Simulation summary

Calculations on NHNH adsorbed on Ni(111) with rev-vdW-DF2 yield a shortest N–Ni bond length between adsorbate and surface of 1.89 Å, a N-H bond length of the adsorbed species of 1.03 Å and an adsorbate N–N bond length of 1.38 Å. Calculations on CH3CH(O)CH2NCH2 adsorbed on δ-Ni2Si(100) (b < a < c setting) with Ni termination with rev-vdW-DF2 yield a shortest N–Ni bond length between adsorbate and surface of 1.93 Å, a shortest O–Si bond length between adsorbate and surface of 1.72 Å, a shortest O–Ni bond length between adsorbate and surface of 2.12 Å, a maximum C-N bond length within the adsorbate of 1.47 Å, a longest C–C bond in the adsorbed species of 1.54 Å and a C-O bond length of the adsorbed species of 1.44 Å.